| Crystal | Symmetry | Case | Functional | Remark | Result |
|---|---|---|---|---|---|
| MoWO6 | P4cc | - | PBEsol | doubtful | smallest first-neighbour distance of tungsten 1.750 angstrom |
| Sr2ZnWO6 | P21/c | - | PBE | - | smallest first-neighbour distance of tungsten 1.936 angstrom; distance from W to its farthest first-shell neighbor 1.938 angstrom |
| TiW2ZrSi4 | Pm | - | PBE | - | smallest first-neighbour distance of tungsten 2.573 angstrom; distance from W to its farthest first-shell neighbor 2.702 angstrom |
| Mo3WSe2Te6 | Cm | - | rev-vdW-DF2 | - | smallest first-neighbour distance of tungsten 2.542 angstrom; distance from W to its farthest first-shell neighbor 2.734 angstrom |
| WTi | P2_1/m | - | PBEsol | - | smallest first-neighbour distance of tungsten 2.679 angstrom; distance from W to its farthest first-shell neighbor 3.249 angstrom |
| WTiO5 | Amm2 | biaxially strained by +2.4% in the (010) plane, cell otherwise fixed | PBE | doubtful | smallest first-neighbour distance of tungsten 1.831 angstrom |
| Mo2W3Si10 | C2/m | - | PBEsol | - | smallest first-neighbour distance of tungsten 2.605 angstrom; distance from W to its farthest first-shell neighbor 2.619 angstrom |
| WMoTe4 | Cm | - | rev-vdW-DF2 | - | smallest first-neighbour distance of tungsten 2.738 angstrom; distance from W to its farthest first-shell neighbor 2.744 angstrom |
| ReWS4 | Cm | - | r²SCAN+D3(BJ) | - | smallest first-neighbour distance of tungsten 2.396 angstrom; distance from W to its farthest first-shell neighbor 2.441 angstrom |
| MoW3GeSi7 | Cm | - | r2SCAN | - | smallest first-neighbour distance of tungsten 2.574 angstrom; distance from W to its farthest first-shell neighbor 2.675 angstrom |
| MoW3 | P2/m | - | PBEsol | - | smallest first-neighbour distance of tungsten 2.723 angstrom; distance from W to its farthest first-shell neighbor 2.737 angstrom |
| ReWSe4 | P2_1/m | - | PBE+D3(BJ) | - | smallest first-neighbour distance of tungsten 2.520 angstrom; distance from W to its farthest first-shell neighbor 2.790 angstrom |
| Mo2WS6 | Cm | - | PBE+D3(BJ) | - | smallest first-neighbour distance of tungsten 2.400 angstrom; distance from W to its farthest first-shell neighbor 2.402 angstrom |
| WSnO5 | Pm | +1.5% [001]/[010] shear strain | PBEsol | - | smallest first-neighbour distance of tungsten 1.800 angstrom; distance from W to its farthest first-shell neighbor 2.045 angstrom |
| W3MoS2Se6 | Pm | - | PBE+D3(BJ) | - | smallest first-neighbour distance of tungsten 2.397 angstrom; distance from W to its farthest first-shell neighbor 2.539 angstrom |
| Mo7WN8 | Cm | - | PBE | - | smallest first-neighbour distance of tungsten 2.173 angstrom; distance from W to its farthest first-shell neighbor 2.184 angstrom |